DFT results

compound	symmetry	method	D(E) averaged from about 0.2 eV below to about 0.2 eV above E_F [states/eV per atom]	mean magnitude of the group velocity on the Fermi surface [10⁵ m/s]
PdCuSn2	#225	r2SCAN	0.467	9.556